Calculated properties

compound; space group; case; method; result
Ni2Te3O8; C2/c; -; r2SCAN+U with the gap of HSE06, with independent particles; "extinction coefficient k of the film at 248 nm 0.42; refractive index n of the film at 248 nm 2.76"
Y₃Rh₄Hg; R-3m; (10-10) surface plane; r²SCAN; specific surface energy 1.5 J m⁻²
Y₃In₂Ga₃O₁₂ garnet; -; -; TASK; calculated TASK band gap indirectness (E_dir − Eg) 0.00 eV
ZrNbRh₆; P6₃/mmc; -; r²SCAN; enthalpy of formation -0.6 eV per atom